crystal; symmetry; functional; result
Mo2Ag3O8; No. 64; DFT-HSE06; calculated energy gap 0.00 eV
RbPbBiO3; P21/m; DFT-r2SCAN; "hole effective mass mh* at 2° from [100] 0.97 mₑ; hole effective mass along b 6.5 mₑ; valence-band hole effective mass at an angle of 2° to the reciprocal axis c* 7.5 mₑ"
AuAc4I5; No. 12; r²SCAN+rVV10; "nearest-neighbour bond length d(Au–Ac) 3.07 Å; nearest-neighbour bond length d(Ac–I) 3.40 Å"
Ir2ZrHfCa; No. 119; DFT-r2SCAN; bulk modulus 128 GPa